Q: What does DD-PBE0 on HSE06 geometries give for F substituting for O paired with interstitial H (F_O–H_i) in zircon (ZrSiO4) (charge +1, spin 1/2, about C1 symmetry, nucleus: H with 1 O at 0.99 Å, part of the defect, 2.83 Å from the atom with the most spin) (remark: this charge is never the stable one)?
A: The isotropic component of the ¹H hyperfine tensor is 5.56 MHz, the ¹H anisotropic hyperfine constant b (A∥ = a + 2b) is 2.95 MHz and the net spin within the atom's Voronoi cell is 0.005 electrons.